CaScPt₂Ga₂ [#164]
functional: SCAN+rVV10
density of states N(E) averaged over approximately EF ± 0.2 eV: 0.520 states/eV per atom

Nb₅Ga [#10], -1.5% axial strain in the [100] direction
functional: r2SCAN
density of states N(E) averaged over approximately EF ± 0.2 eV: 0.867 states/eV per atom